DFT results

Si2PF11 (Cm), element: P
functional: BSE on r2SCAN
depth of the P K edge's first peak under the conduction band by the Bethe-Salpeter equation: 6.8 eV
linear dichroism of the P K edge: 1.874 Mb